Computed values

Compound	Case	Theory	Remark	Result
Nb-substituted hexagonal MoSi2(10-11) (one Mo site, 1.2 Å below the Si-terminated surface)	-	rev-vdW-DF2	-	height of Nb relative to the top atomic plane of the clean surface -1.07 Å; Nb displacement from the ideal lattice site 0.13 Å; distance from the niobium atom to its nearest silicon neighbor 2.56 Å; net Bader charge of Nb 0.81 e; maximum displacement of the host atoms 0.10 Å
amorphous Ga-Zn oxide (Ga:Zn = 1:2)	Zn atom (with a share of the trapped electrons; neighbours O at 1.96, 2.04 and 2.10 Å; nearest metal Ga at 2.44 Å; 3.69 Å from the defect) at interstitial H (charge -1; as a hydroxyl; nearest metals Ga at 2.4 Å, Zn at 2.5 Å, Zn at 2.5 Å, Zn at 2.7 Å and Zn at 2.7 Å)	LAK on r2SCAN geometries	such values missed their lab check; a learned potential made the glass; metals trap two of the electrons, and in HSE06 such forms are almost never as stable as charge +1; includes a lasting rearrangement of the glass	nuclear quadrupole coupling constant C_Q of ⁶⁷Zn -18.8 MHz; EFG asymmetry parameter η 0.18
amorphous In-Ga-Zn-O (In:Ga:Zn = 1:3:6)	O atom (neighbours Ga at 1.93 Å (which has 4 O), Zn at 1.97 Å (4 O), Zn at 1.99 Å (3 O), In at 2.16 Å (5 O); 2.54 Å from the defect) at an O vacancy (charge +2; the missing O was bonded to 1 Ga and 3 Zn; nearest metals Zn at 2.0 Å, Zn at 2.5 Å, Zn at 2.8 Å, Zn at 2.8 Å and Ga at 3.0 Å)	DFT (r2SCAN)	not checked against measurements; a learned potential made the glass; includes a lasting rearrangement of the glass; without the cell's charged background, about 0.2 eV higher per unit of positive charge; with the core hole its sign may differ	initial-state O 1s core-level shift (CLS) from the mean O binding energy in the defect-free film 1.20 eV; initial-state contribution to the O 1s binding energy shift, referenced to the same atom with no defect present 0.52 eV
amorphous In-Ga oxide (In:Ga = 1:2)	O atom (bonded to 3 Ga; 3.78 Å from the defect) at interstitial H (charge -1; as a hydroxyl; nearest metals Ga at 2.4 Å, In at 2.8 Å, Ga at 2.9 Å, Ga at 3.1 Å and Ga at 3.4 Å)	DFT (r2SCAN)	such values missed their lab check; a learned potential made the glass; metals trap two of the electrons, and in HSE06 such forms are almost never as stable as charge +1	oxygen-17 quadrupolar coupling C_Q 5.40 MHz; EFG asymmetry parameter η 0.51
monoclinic ZrO2	substitutional As impurity at the O site (As_O), O sublattice position coordinated by 4 Zr atoms, mean separation 2.21 Å, total spin magnetization 0 μB (charge state +3), 1 μB (charge state +2), metastable state of the +2 defect	hybrid DFT (HSE06)	it has rearranged away from the named sites; one charge is never the lowest (negative U); the host also self-traps holes; such values missed their lab check	emission bandwidth at 0 K for hole capture by a center of charge +2 0.53 eV
H_i near the o-HfO2(100)/a-Al2O3 interface	0.2 Å deep in the amorphous Al2O3 measured from interface #1, number of bonds: 1 to O for charge +1 e, 2 to Al for charge -1 e	DFT (r2SCAN)	one site in one model; shallow levels aren't counted; its depth differs with its charge	stable charge state with the Fermi level at the VBM of orthorhombic HfO2 1 e; lowest-formation-energy charge state at the CBM of orthorhombic HfO2 -1 e
Ni(tmeda)Cl2 adsorbed on Ni/Si-terminated NiSi(111) precovered with 5.2 CH3 per nm²	1.54 nm² cell, tmeda: tetramethylethylenediamine	rev-vdW-DF2	-	maximum Ni-N bond length within the adsorbate 2.02 Å; maximum C-N bond length within the adsorbate 1.49 Å; intra-adsorbate C–C bond length 1.51 Å; maximum Ni-Cl bond length within the adsorbate 2.18 Å
SiO2 on Si(001) (model 3)	Si dangling bond (backed by three Si, a centre of the Pb family) with added SH (charge 0; 0.3 Å into the amorphous SiO2 from the interface; nearest its centre are S at 0.8 Å, H at 1.2 Å and Si at 1.5 Å) in a stack	PBEsol on HSE06 geometries	atoms' shifts narrowly missed their lab check; one small model of the interface	initial-state O 1s BE shift due to the defect for the atom with the lower of 2 distinct values 3.6 Å from its center -0.09 eV; defect-induced O 1s core-level binding energy shift (initial-state approximation, single atom at 3.6 Å from the defect centre, higher-valued of 2 groups there) -0.03 eV; initial-state O 1s BE shift due to the defect for the atom with the lower of 2 distinct values 3.8 Å from its center -0.01 eV; defect-induced O 1s core-level binding energy shift (initial-state approximation, single atom at 3.8 Å from the defect centre, higher-valued of 2 groups there) 0.06 eV; initial-state O 1s BE with the defect minus that without it, for one atom 3.9 Å from the defect center 0.00 eV; initial-state Si 2p BE with the defect minus that without it, for one atom 4.0 Å from the defect center -0.01 eV